Simulation summary

GaN, pair made of a missing Ga atom and interstitial H, charge -1, spin 1/2, about C1 symmetry, nucleus: Ga with 4 N at 1.93 to 1.95 Å, 1.93 Å from the atom with the most spin by HSE06 (remark: the isotropic part lacks core polarization) → ⁶⁹Ga isotropic hyperfine coupling -103 MHz, dipolar hyperfine coupling T(⁶⁹Ga) (A∥ = A_iso + 2T) 1.01 MHz